* Tl2Bi2Se5 [P-3m1]: r2SCAN+rVV10 enthalpy of formation -0.4 eV/atom
* AlVNb2O8 [Cm], spins alternating (110) planes: PBEsol highest spin magnetic moment among all atomic sites 1.559 μB, energy difference E − EFM (reference initialized as FM) 33.03 meV per V atom
* TaMo8 [I4/mmm], pressurized to 6 GPa: EAM (force field) atomic volume 15 A^3/atom
* AgAuZnSiS4 [I-4], +2% biaxial strain in the (001) plane, other dimensions held: HSE06 me* 0.21 m₀
* Rh2NiCuAl4 [Amm2], at 10 GPa: LDA (remark: doubtful: the average over energy may be far from the value at the Fermi level itself, and can even change the other way) density of states within about 0.2 eV of the Fermi energy 0.364 states/eV per atom
* Ti3VMo4Pd4 [Amm2]: r2SCAN density of states within about 0.4 eV of the Fermi energy 0.639 states/eV per atom, energy relative to the ordered I4mm structure -0.222 meV atom⁻¹
* moganite (SiO2) [C2/c], +1.6% biaxial strain in the (010) plane, other dimensions held: r2SCAN theoretical band gap 6.5 eV [measured: unstrained SiO2 (hexagonal, P3121): band gap 8.9 eV (direct)]
* Ti3Ru2Fe [P4/mmm], pressurized to 12 GPa: r2SCAN cell parameter a 2.984 Å, cell length c 8.932 Å, crystallographic density Dx 8.385 g/cm³, mean nearest-neighbor separation 2.573 Å, d_min(Ru–first shell) 2.598 Å, longest Ru–X distance (X = first-shell neighbor) 2.603 Å